At the DFT-PBEsol level, BiSbGeO<sub>5</sub> [Cm, #8] shows a polycrystalline shear wave velocity of 2.369 km s⁻¹ and an elastic Debye temperature θ<sub>D</sub> of 321.9 K.
At the SCAN+rVV10 level, ordered RbSi<sub>0.5</sub>Ge<sub>0.5</sub>H<sub>3</sub> [Pm, #6] shows an average volume per atom of 17.8 Å³ per atom.
According to r²SCAN+SOC, MgCu2In [P4/mmm] has a density of states within about 0.2 eV of the Fermi energy of 0.257 states/eV per atom and a Fermi velocity averaged over the Fermi surface of 10.74 10⁵ m/s.
According to DFT-PBEsol, LaAgCuZn<sub>3</sub> [P-6m2, #187] (remark: without LO-TO splitting) has a highest-frequency Γ mode without LO–TO splitting of 217 1/cm.
At the PET-OMat-S (machine-learned potential) level, Ti2PdNiZn2In2 [P-4m2] (remark: without LO-TO splitting) shows a highest-frequency Γ mode without LO–TO splitting of 240 1/cm.
At the LAK level, LaIrSiO [P4/nmm, #129] shows an average volume per atom of 16.9 Å³ per atom.
At the DFT-r2SCAN level, SrCdZn<sub>2</sub>Si<sub>2</sub> [P-3m1, #164] shows a density of states within about 0.2 eV of the Fermi energy of 0.163 states/eV per atom, a polarization-averaged intraband plasma energy of 2.439 eV, a Drude ħω_p (ab-plane component) of 2.692 eV, a ħω_p,c of 1.830 eV, a direction-averaged ρλ of 50.74 10⁻¹⁶ Ω m² and a ρλ figure of merit for basal-plane transport of 42.10 10⁻¹⁶ Ω m².
At the DFT-PBEsol level, Na<sub>3</sub>H<sub>2</sub>F [Immm, #71] shows a total (electronic + ionic) dielectric constant of 7.8.
According to rVV10, Sn3S5Se [P31m] (-0.75% biaxial strain in the (0001) plane) (remark: without LO-TO splitting) has a highest-frequency Γ mode without LO–TO splitting of 309 1/cm.
At the PET-MAD-S 1.6 (machine-learned potential) level, Tl3BiSe4 [I4/mmm] shows an elastic stiffness c44 of 10.80 GPa, a VRH Poisson's ratio of 0.335, a polycrystalline longitudinal elastic wave velocity v<sub>l</sub> of 2.685 km s⁻¹, a polycrystalline shear wave velocity of 1.336 km s⁻¹ and an elastic Debye temperature θ<sub>D</sub> of 146.1 K.
According to vdW-DF-C09, Ta2Ru [I4/mcm] has a density of states within about 0.2 eV of the Fermi energy of 0.975 states/eV per atom.
According to HSEsol, WP2 [C2/m] (+1.5% uniaxial strain along [100]) has a density of states within about 0.2 eV of the Fermi energy of 0.166 states/eV per atom, an energy difference ΔE with respect to the unstrained lattice of 4.352 meV per atom and a stress along the uniaxial loading direction (positive for tension) of 6.448 GPa.